DFT results

amorphous Ga-Zn-O with Ga:Zn = 5:1, Zn atom (neighbours O at 1.97, 1.98, 1.99, 2.20 and 2.33 Å; nearest metal Ga at 2.90 Å; 4.15 Å from the defect) at an O vacancy with one H 2.5 Å away (charge 0; as H on metal; the missing O was bonded to 2 Ga and 1 Zn; the metals nearest to the vacant site are Ga at 1.7 Å, Ga at 1.8 Å, Zn at 2.4 Å, Ga at 2.9 Å and Ga at 3.1 Å); LAK on r2SCAN geometries (remark: not checked against measurements; a learned potential made the glass; the isotropic part lacks core polarization; this form is never the stable one in HSE06); isotropic HFCC of ⁶⁷Zn 8.8 MHz; principal ⁶⁷Zn HFCC (smallest in magnitude) 8.0 MHz; principal ⁶⁷Zn hyperfine coupling constant of intermediate magnitude 8.2 MHz; ⁶⁷Zn hyperfine principal value (largest in magnitude) 10.2 MHz